DFT results

r²SCAN+rVV10 predicts that Bi$_3$Se$_4$ in C2/m has an elastic modulus c$_{46}$ of 0.7 GPa. DFT-r2SCAN predicts that Ca$_6$AsP$_2$N in P2$_1$/c has an elastic modulus c$_{11}$ of 86.7 GPa, an elastic modulus c$_{12}$ of 40.3 GPa, an elastic modulus c$_{13}$ of 31.7 GPa, an elastic modulus c$_{22}$ of 103 GPa, an elastic modulus c$_{23}$ of 31.5 GPa and an elastic modulus c$_{33}$ of 78.4 GPa. DFT-r2SCAN gives BaAuSeF in Cmme an elastic modulus c$_{44}$ of 38.4 GPa, an elastic modulus c$_{55}$ of 11.7 GPa and an elastic modulus c$_{66}$ of 21.9 GPa. DFT-r2SCAN gives NdZnTl in P6$_3$/mmc an elastic modulus c$_{11}$ of 143 GPa, an elastic modulus c$_{12}$ of 41.1 GPa, an elastic modulus c$_{13}$ of 39.5 GPa, an elastic modulus c$_{33}$ of 82.9 GPa and an elastic modulus c$_{44}$ of 53.0 GPa. DFT-r2SCAN gives AgRhF$_6$ in P2$_1$/c an elastic modulus c$_{46}$ of -4.2 GPa. DFT-r2SCAN predicts that Ta$_2$Nb$_5$Pd$_2$ in P-1 has an elastic modulus c$_{45}$ of 6.3 GPa, an elastic modulus c$_{46}$ of 10.2 GPa and an elastic modulus c$_{56}$ of -4.8 GPa. DFT-r2SCAN predicts that Zr4VGa3 in I4/mcm has an elastic modulus c$_{11}$ of 216 GPa, an elastic modulus c$_{12}$ of 81.4 GPa, an elastic modulus c$_{13}$ of 58.0 GPa, an elastic modulus c$_{33}$ of 192 GPa, an elastic modulus c$_{44}$ of 42.0 GPa and an elastic modulus c$_{66}$ of 89.7 GPa. DFT-r2SCAN gives Ca2Pd6P3 in P-62m an elastic modulus c$_{11}$ of 181 GPa, an elastic modulus c$_{12}$ of 97.3 GPa, an elastic modulus c$_{13}$ of 87.8 GPa, an elastic modulus c$_{33}$ of 185 GPa and an elastic modulus c$_{44}$ of 42.8 GPa. DFT-r2SCAN gives Ti$_5$MnCo$_4$ in P4/mmm an elastic modulus c$_{11}$ of 309 GPa, an elastic modulus c$_{12}$ of 96.5 GPa, an elastic modulus c$_{13}$ of 97.0 GPa, an elastic modulus c$_{33}$ of 298 GPa, an elastic modulus c$_{44}$ of 81.3 GPa and an elastic modulus c$_{66}$ of 82.0 GPa. r²SCAN+rVV10 gives LiSO3F in C2/m an elastic modulus c$_{11}$ of 43.0 GPa, an elastic modulus c$_{12}$ of 14.4 GPa, an elastic modulus c$_{13}$ of 8.7 GPa, an elastic modulus c$_{22}$ of 53.4 GPa, an elastic modulus c$_{23}$ of 5.7 GPa and an elastic modulus c$_{33}$ of 28.4 GPa. DFT-r2SCAN predicts that ScAl$_2$Ge$_2$ in P-3m1 has an elastic modulus c$_{11}$ of 125 GPa, an elastic modulus c$_{12}$ of 65.9 GPa, an elastic modulus c$_{13}$ of 54.4 GPa, an elastic modulus c$_{33}$ of 132 GPa, an elastic modulus c$_{44}$ of 55.2 GPa and an elastic modulus c$_{14}$ of 13.4 GPa. r²SCAN+rVV10 predicts that Cs$_4$Ge(P$_2$S$_6$)$_2$ in C2/c has an elastic modulus c$_{11}$ of 21.4 GPa, an elastic modulus c$_{12}$ of 9.6 GPa, an elastic modulus c$_{13}$ of 5.8 GPa, an elastic modulus c$_{22}$ of 16.6 GPa, an elastic modulus c$_{23}$ of 9.4 GPa and an elastic modulus c$_{33}$ of 29.6 GPa.